- Si-I, gold–iron defect pair (Au_Si–Fe_i), charge 0, spin 3/2, about Cs symmetry, nucleus: Fe with 9 Si at 2.40 to 2.91 Å and 1 Au at 2.56 Å, part of the defect and with the most spin: r2SCAN on HSE06 geometries (remark: transition-metal guests' couplings missed their lab check; the orbital term is left out, and may be large) A_iso(⁵⁷Fe) 0.18 MHz, anisotropic ⁵⁷Fe hyperfine coupling constant b (A∥ = a + 2b) 1.48 MHz